Simulation summary

crystal; space group; method; result
SrSi7N10; Pc; r2SCAN+rVV10; formation energy -1.37 eV per atom
orthorhombic MgFeGaO4; Imma, No. 74; hybrid DFT (HSE06); calculated energy band gap 3.04 eV